Calculations on Al$_2$LaYO$_6$ (R-3, No. 148) (2/2 SL) with MACE-MPA-0 (machine-learned potential) yield an E$_f$ of -3.44 eV per atom. With PBE0@PBE, we obtain for a two-dimensional crystal of ordered In$_{0.5}$Ga$_{0.5}$Se (180°-twisted bilayer with Se in the hollow position) a computed energy band gap of 2.23 eV. Calculations on ordered AlAs$_{0.5}$P$_{0.5}$ (P4/mmm, No. 123) (1/1 SL) with SCAN yield a near-Fermi-level density of states (DOS, window half-width ≈ 0.4 eV) of 0.306 states/eV per atom. With PBE+D3(BJ), we obtain for a sheet of TaS2 a WF of 5.92 eV. Calculations on MnCdPI (P3m1) with LDA (remark: doubtful: it includes the strain energy of another functional's geometry) yield an E$_f$ of 0.03 eV per atom. With r²SCAN, we obtain for K$_4$Ag$_2$AsP (Amm2, No. 38) (1/1 SL) an E$_f$ of -0.47 eV per atom. With HSE06, we obtain for a two-dimensional crystal of BiSbSe$_3$ (2L, θ = 180°, Se atop Se) a computed direct band gap of 1.072 eV. With PBE, we obtain for half-Heusler ZrNiGe (F-43m, No. 216) a m$_e$* of 0.68 m0.